Q: What does r2SCAN+U give for Mg₁₁Mn₂O₁₃ (space group P1̄, triclinic)?
A: The modulus of rigidity is 120 GPa and the Young's modulus is 290 GPa.